DFT results

BaSrZrTiO6 in Pmm2 by LDA → θD from the mean sound velocity 552.7 K
AsBrNi2 in P-4m2, No. 115, uniaxial strain ε = +1.2% along [100] by PBEsol → strain energy per atom 0.593 meV/atom, uniaxial normal stress (compression negative) 0.898 GPa
C2SiSn in R3m, No. 160, biaxial ε∥ = +1.6%, (0001) plane by PBEsol → strain component in the direction normal to (0001) -0.508 %
Li2HfMoO4 in P-6m2 by LDA (remark: doubtful: it includes the strain energy of another functional's geometry) → formation energy per atom -2.49 eV atom⁻¹
AuHgNi6 in P-6m2, No. 187 by PET-OMat-S (machine-learned potential) → second-order elastic constant C44 39.82 GPa
cubic FeSbV, in the NbFeSb lattice by LDA (remark: without LO-TO splitting) → top zone-centre optical mode 246 cm^-1
bcc tantalum by PW91 → average DOS within approximately ±0.2 eV of the Fermi level 1.315 states/eV per atom, average band velocity magnitude at EF 6.129 10⁵ m/s
MnRu3 in P4/mmm, No. 123 by PBEsol (remark: doubtful) → ρ 11.73 g cm⁻³, average distance from each atom to its closest neighbor 2.566 Å, cell parameter a 2.636 Å, unit cell dimension c 7.298 Å, average distance from the Ru site to its 8 nearest neighbors 2.611 Å
CsCl-type cobalt monosilicide by PBEsol (remark: doubtful) → magnetization M 0.25 μB per atom
HZO in P-4m2, No. 115, applied [001]–[110] shear of +6.75% by PET-OMat-S (machine-learned potential) → strain energy per atom 2.567 meV/atom, shearing stress 1.080 GPa
Al6As3PSb2 in P3m1, No. 156, biaxial ε∥ = +1.6%, (10-10) plane by SevenNet-l3i5 (machine-learned potential) → strain energy per atom 4.176 meV/atom, average in-plane normal stress (+ tensile, − compressive) 1.643 GPa
Cd3STe5Zn3 in Cm, No. 8, biaxial ε∥ = -1%, (001) plane by PBEsol → electron effective mass 0.08 m_e
Mo3ReS5Se3 in P3m1, -1.2% uniaxial strain along [11-20] by r²SCAN+D3(BJ) → average DOS within approximately ±0.4 eV of the Fermi level 0.253 states/eV per atom, strain energy per atom 1.559 meV/atom, uniaxial normal stress (compression negative) -2.141 GPa
CdO2Zn in P-4m2, No. 115 by SevenNet-l3i5 (machine-learned potential) (remark: without LO-TO splitting) → top zone-centre optical mode 480 cm^-1
CsCuTiN2 in P-4m2 by PBEsol → average volume per atom 17.3 Å³ per atom
Fe2PdZn in P4/mmm by PBEsol (remark: not the ground state) → maximum atom-resolved spin moment 2.567 Bohr magnetons